Calculated properties

r²SCAN run on Ti2Pd2InAl intermetallic (P-6m2) finished: average atomic basin volume of titanium from Bader analysis = 11.7 Å^3, average atomic basin volume of palladium from Bader analysis = 23.0 Å^3, average atomic basin volume of indium from Bader analysis = 18.0 Å^3, average atomic basin volume of aluminum from Bader analysis = 11.1 Å^3
r2SCAN+rVV10 run on RbHgPaCl6 (P-31c) finished: average atomic basin volume of rubidium from Bader analysis = 30.5 Å^3, average atomic basin volume of mercury from Bader analysis = 42.6 Å^3, average atomic basin volume of protactinium from Bader analysis = 17.6 Å^3, average atomic basin volume of chlorine from Bader analysis = 34.3 Å^3
r2SCAN+rVV10 run on cesium mercury cadmium selenide (Cs2HgCd2Se4) (C2/m) finished: average atomic basin volume of cesium from Bader analysis = 37.3 Å^3, average atomic basin volume of mercury from Bader analysis = 24.8 Å^3, average atomic basin volume of cadmium from Bader analysis = 20.6 Å^3, average atomic basin volume of selenium from Bader analysis = 35.3 Å^3
r2SCAN+U+rVV10 run on manganese molybdenum oxide (MnMo2O8) (P-1) finished: average atomic basin volume of manganese from Bader analysis = 6.6 Å^3, average atomic basin volume of molybdenum from Bader analysis = 9.4 Å^3, average atomic basin volume of oxygen from Bader analysis = 14.1 Å^3
r²SCAN run on cesium gallium hydride (Cs8Ga5H15) (Fd-3) finished: average atomic basin volume of cesium from Bader analysis = 40.3 Å^3, average atomic basin volume of gallium from Bader analysis = 19.8 Å^3, average atomic basin volume of hydrogen from Bader analysis = 14.8 Å^3
r2SCAN+rVV10 run on tantalum pentafluoride (Cc) finished: average atomic basin volume of tantalum from Bader analysis = 9.1 Å^3, average atomic basin volume of fluorine from Bader analysis = 14.0 Å^3
r2SCAN+U run on Eu2UF8 (I4/mmm) finished: average atomic basin volume of europium from Bader analysis = 17.1 Å^3, average atomic basin volume of uranium from Bader analysis = 17.9 Å^3, average atomic basin volume of fluorine from Bader analysis = 15.7 Å^3
r²SCAN run on K1 Na1 O5 Si2 (P21/c) finished: average atomic basin volume of potassium from Bader analysis = 19.9 Å^3, average atomic basin volume of sodium from Bader analysis = 8.3 Å^3, average atomic basin volume of silicon from Bader analysis = 2.8 Å^3, average atomic basin volume of oxygen from Bader analysis = 17.6 Å^3
r²SCAN run on Pd5Sn7 intermetallic (C2) finished: average atomic basin volume of palladium from Bader analysis = 19.8 Å^3, average atomic basin volume of tin from Bader analysis = 22.5 Å^3
r²SCAN run on ScMgNi10 (Pmmm) finished: average atomic basin volume of scandium from Bader analysis = 10.7 Å^3, average atomic basin volume of magnesium from Bader analysis = 5.9 Å^3, average atomic basin volume of nickel from Bader analysis = 13.3 Å^3
r2SCAN+rVV10 run on Cs3Pb2CdBr9 (P-3m1) finished: average atomic basin volume of cesium from Bader analysis = 43.3 Å^3, average atomic basin volume of lead from Bader analysis = 23.6 Å^3, average atomic basin volume of cadmium from Bader analysis = 16.5 Å^3, average atomic basin volume of bromine from Bader analysis = 41.4 Å^3
r²SCAN run on Mn3Pd12Cu (P4/mmm) finished: average atomic basin volume of manganese from Bader analysis = 10.8 Å^3, average atomic basin volume of palladium from Bader analysis = 15.9 Å^3, average atomic basin volume of copper from Bader analysis = 11.3 Å^3
r²SCAN run on Hf2Pt2InBi intermetallic (I-42d) finished: average atomic basin volume of hafnium from Bader analysis = 15.3 Å^3, average atomic basin volume of platinum from Bader analysis = 27.1 Å^3, average atomic basin volume of indium from Bader analysis = 20.8 Å^3, average atomic basin volume of bismuth from Bader analysis = 26.3 Å^3
r²SCAN run on Ir1 K1 O8 P2 (C2/m) finished: average atomic basin volume of potassium from Bader analysis = 20.4 Å^3, average atomic basin volume of iridium from Bader analysis = 11.1 Å^3, average atomic basin volume of phosphorus from Bader analysis = 3.0 Å^3, average atomic basin volume of oxygen from Bader analysis = 15.4 Å^3
r²SCAN run on yttrium hafnium indium nitride (Y2Hf4In3N3) (C2/c) finished: average atomic basin volume of yttrium from Bader analysis = 15.6 Å^3, average atomic basin volume of hafnium from Bader analysis = 14.9 Å^3, average atomic basin volume of indium from Bader analysis = 28.3 Å^3, average atomic basin volume of nitrogen from Bader analysis = 13.3 Å^3
r²SCAN run on A15 Ta3Pt finished: average atomic basin volume of tantalum from Bader analysis = 15.4 Å^3, average atomic basin volume of platinum from Bader analysis = 22.7 Å^3
r²SCAN run on PdCu2Au intermetallic (P4/mmm) finished: average atomic basin volume of palladium from Bader analysis = 15.7 Å^3, average atomic basin volume of copper from Bader analysis = 11.0 Å^3, average atomic basin volume of gold from Bader analysis = 17.8 Å^3
r²SCAN run on ScRuSb (Pnma) finished: average atomic basin volume of scandium from Bader analysis = 11.6 Å^3, average atomic basin volume of ruthenium from Bader analysis = 21.5 Å^3, average atomic basin volume of antimony from Bader analysis = 24.4 Å^3
r²SCAN run on AgPd(SO4)2 (C2/m) finished: average atomic basin volume of silver from Bader analysis = 18.7 Å^3, average atomic basin volume of palladium from Bader analysis = 12.7 Å^3, average atomic basin volume of sulfur from Bader analysis = 3.7 Å^3, average atomic basin volume of oxygen from Bader analysis = 14.2 Å^3
r2SCAN+rVV10 run on francium magnesium selenide (Fr2MgSe2) (Ibam) finished: average atomic basin volume of francium from Bader analysis = 45.0 Å^3, average atomic basin volume of magnesium from Bader analysis = 6.6 Å^3, average atomic basin volume of selenium from Bader analysis = 46.5 Å^3
r²SCAN run on Mg6Pd5Au intermetallic (Cmmm) finished: average atomic basin volume of magnesium from Bader analysis = 5.5 Å^3, average atomic basin volume of palladium from Bader analysis = 26.0 Å^3, average atomic basin volume of gold from Bader analysis = 28.7 Å^3
r²SCAN run on Sr2RuIrIn4 intermetallic (Amm2) finished: average atomic basin volume of strontium from Bader analysis = 19.6 Å^3, average atomic basin volume of ruthenium from Bader analysis = 25.0 Å^3, average atomic basin volume of iridium from Bader analysis = 27.9 Å^3, average atomic basin volume of indium from Bader analysis = 25.6 Å^3
r²SCAN run on magnesium aluminum molybdenum sulfide (Mg2Al3MoS8) (R-3m) finished: average atomic basin volume of magnesium from Bader analysis = 6.4 Å^3, average atomic basin volume of aluminum from Bader analysis = 4.8 Å^3, average atomic basin volume of molybdenum from Bader analysis = 14.5 Å^3, average atomic basin volume of sulfur from Bader analysis = 28.5 Å^3
r²SCAN run on strontium ruthenium copper germanide (SrRuCuGe2) (I-4m2) finished: average atomic basin volume of strontium from Bader analysis = 18.1 Å^3, average atomic basin volume of ruthenium from Bader analysis = 20.4 Å^3, average atomic basin volume of copper from Bader analysis = 14.5 Å^3, average atomic basin volume of germanium from Bader analysis = 21.0 Å^3